DFT results

Ga3AlB4N8 (space group Pm, no. 6), C dopant on a N site (site 2 of 8), with 6.25% carbon; HSE06+D3(BJ) (remark: doubtful: the cell isn't fully relaxed); calculated energy gap between occupied and unoccupied states: 0.000 eV; total spin moment ms of the cell: 0.333 μ_B; largest atomic spin magnetic moment: 0.132 μ_B
Ti4MoC4N (space group R-3m), O substituting for N, 1 in 4; BLYP; D(E) averaged from about 0.4 eV below to about 0.4 eV above EF: 0.385 states/eV per atom
WCr (space group Imma, no. 74); HSE06; calculated E_gap: 0.00 eV
CaAg2Ga(100) surface (space group Pnma, no. 62), 3.9 Å thick layer; LDA; E_vac − EF: 3.08 eV
PtSSe (space group P-3m1, no. 164); LDA; D(E) averaged from about 0.4 eV below to about 0.4 eV above EF: 0.190 states/eV per atom
CsRbOsO4 (space group I-4); r2SCAN; E_form: -1.46 eV/atom
ZrCoNiZn (space group F-43m), (110) surface, 6.3 Å film; PBEsol; surface energy γ: 1.92 J m⁻²
V6Ga2C(101) surface (space group I4/mmm, no. 139), 17.6 Å thick layer; PBEsol; D(E) averaged from about 0.2 eV below to about 0.2 eV above EF: 0.838 states/eV per atom
MgMnRhPt (space group F-43m, no. 216); HSE06; calculated E_gap: 0.00 eV
LaScAgGa, (110)-oriented film, thickness ~13 Å, Al replacing the outermost Ga atoms; r2SCAN; D(E) averaged from about 0.2 eV below to about 0.2 eV above EF: 0.794 states/eV per atom
IrRhAl2 (space group Fm-3m), (110) surface, 8.4 Å film; r2SCAN+SOC; surface energy γ: 2.07 J m⁻²
Pt2Cu5Ge (space group Pbam), (100) surface, 7.9 Å film; HSEsol (remark: doubtful: it includes the strain energy of another functional's geometry); surface energy γ: 1.76 J m⁻²